Simulation summary

formula, space group, system, functional, remark, result
PtAgCu2, Pmm2, "(110) surface, 4.4 Å film", DFT (LDA), doubtful, DOS near EF (about ±0.2 eV) 0.481 states/eV per atom
elemental rhodium, Fm-3m, -, PW91, -, DOS near EF (about ±0.2 eV) 1.369 states/eV per atom; mean Fermi speed 5.883 10⁵ m/s
Ti2CN, R-3m, "(11-20) surface, 7.5 Å film", DFT-PBEsol, -, DOS near EF (about ±0.2 eV) 0.338 states/eV per atom
Hf5ZrN6, C2/m, "(100) surface, 9.7 Å film", DFT-PBE, -, DOS near EF (about ±0.2 eV) 0.376 states/eV per atom
VNiF, R3m, -, revPBE, -, DOS near EF (about ±0.2 eV) 0.972 states/eV per atom; mean Fermi speed 2.591 10⁵ m/s
TaC, P63/mmc, "(11-20) surface, 7.4 Å film", DFT-PBEsol, -, DOS near EF (about ±0.2 eV) 0.553 states/eV per atom
(100) Hf3Ge2 surface, P4/mbm, slab thickness = 10.6 Å, DFT-r2SCAN, -, DOS near EF (about ±0.2 eV) 0.751 states/eV per atom
TaS, P-6m2, "(11-20) surface, 9.8 Å film", PW91, -, DOS near EF (about ±0.2 eV) 0.652 states/eV per atom
(100) C54 titanium disilicide surface, Fddd, slab thickness = 7.1 Å, DFT (LDA), -, DOS near EF (about ±0.2 eV) 0.643 states/eV per atom
(001) yttrium(III) phosphide surface, Fm-3m, slab thickness = 14.0 Å, DFT (LDA), -, DOS near EF (about ±0.2 eV) 0.112 states/eV per atom
FeB-type TiSi, Pnma, "(100) surface, 9.6 Å film", DFT (LDA), -, DOS near EF (about ±0.2 eV) 0.561 states/eV per atom
rock-salt TiN, Fm-3m, "(110) surface, 10.5 Å film", DFT-PBEsol, -, DOS near EF (about ±0.2 eV) 0.463 states/eV per atom